Calculated properties

Crystal & Symmetry & Functional & PDOS(EF) of lanthanum 5d orbitals per eV per atom of La & PDOS(EF) of lanthanum 4f orbitals per eV per atom of La & PDOS(EF) of palladium 4d orbitals per eV per atom of Pd & PDOS(EF) of platinum 5d orbitals per eV per atom of Pt & PDOS(EF) of germanium 4s orbitals per eV per atom of Ge & PDOS(EF) of germanium 4p orbitals per eV per atom of Ge \\
\hline
La2PdPt4Ge3 & #115 & r2SCAN & 0.63 & 0.090 & 0.41 & 0.38 & 0.040 & 0.55 \\